Computed values

When the band of the bend of SiH bonded to Ge and two Si (2 modes per cell) at the reacting site after the step SiH2Cl* → SiH* + HCl(g) (at two bonded surface atoms (Ge-SiH2Cl and Ge-H)) on Si(110) covered with hydrogen except at the reacting site (1.3 nm² cell) is calculated with r²SCAN+rVV10 (remark: the product may have lower forms), the harmonic vibrational frequency of the band's lowest mode is 624 cm-1 and the harmonic wavenumber of the highest mode in the band is 641 cm-1. When the band of the umbrella of CH3 bonded to Si (mixed with the rock of CH3 bonded to N; 2 modes per cell) at the reacting site after the step O-H* + SiMe2(NMe2)2 → O-SiMe2(NMe2)* + HNMe2 on α-cristobalite SiO2(101) with 4.9 single silanols per nm² (1.6 nm² cell) is calculated with r²SCAN+rVV10 (remark: such values missed their lab check in r2SCAN+rVV10; the product may have lower forms), the harmonic vibrational frequency of the band's lowest mode is 1272 cm-1 and the harmonic wavenumber of the highest mode in the band is 1277 cm-1.